Calculated properties

compound & space group & method & average volume per atom [Å^3/atom] \\
\hline
cubic Pt$_2$CuGa & Fm$\bar{3}$m & PET-MAD-S 1.6 (machine-learned potential) & 13.9 \\